| crystal | space group | system | theory | remark | result |
|---|---|---|---|---|---|
| Ta₂AlC | P6₃/mmc | interstitial chlorine atom, HCl/H₂ atmosphere at 1 bar per gas, in the absence of compound formation | RPBE on rescaled r2SCAN geometries | not checked against measurements | log10 of the solubility in Cl atoms per host atom (100 °C) -52.4; log10 of the solubility in Cl atoms per host atom (400 °C) -31.6; log10 of the solubility in Cl atoms per host atom (800 °C) -21.9 |
| beta-Si₃N₄ | - | interstitial iridium atom, charge -2, spin 1/2, about C3h symmetry, nucleus: Si with 4 N at 1.78 to 1.86 Å and 1 Ir at 2.45 Å, 2.45 Å from the atom with the most spin, mean of 3 alike | DD-PBE0 on HSE06 geometries | this charge is never the stable one; the isotropic part lacks core polarization | isotropic ²⁹Si hyperfine coupling a -7.94 MHz; axial ²⁹Si hyperfine coupling b (A∥ = a + 2b) -4.83 MHz |
| H/Si(111) (1 ML, one H on each top Si) | - | C atom (in C3H7O; bonded to H, O and 2 C) of reacted acetone (turned into C3H7O (with H from the slab, on Si)), adsorption density 0.87 nm⁻² | r2SCAN ΔSCF on r2SCAN+rVV10 geometries | not checked against measurements; other products may be lower | core-level C 1s binding-energy shift (relative to C bonded to O and 2 C in gaseous acetone) -2.73 eV; initial-state part of the C 1s shift (relative to C bonded to O and 2 C in gaseous acetone) -0.58 eV; final-state (screening) part of the C 1s shift (relative to C bonded to O and 2 C in gaseous acetone) -2.15 eV |
| AlAs | F4̄3m | primary knock-on arsenic atom, PKA bonded to 4 Al, 144-atom supercell, 0 K, recoil along [-0.08 -1 -0.75], 33° from the direction to a bonded neighbor, impact parameter 0.6 Å relative to the As atom 4.0 Å ahead | r2SCAN molecular dynamics | - | farthest excursion of the struck atom (after a recoil of 51.4 eV) 6.04 Å |